Calculated properties

Crystal; Symmetry; Theory; Result
La₂RuAuIn; P2₁/m; DFT-r2SCAN; "average Bader volume per La atom 23.7 Å3; average Bader volume per Ru atom 24.0 Å3; average Bader volume per Au atom 32.2 Å3; average Bader volume per In atom 25.0 Å3"
ThBC; P4₁22; DFT-r2SCAN; "average Bader volume per Th atom 20.2 Å3; average Bader volume per B atom 9.6 Å3; average Bader volume per C atom 15.7 Å3"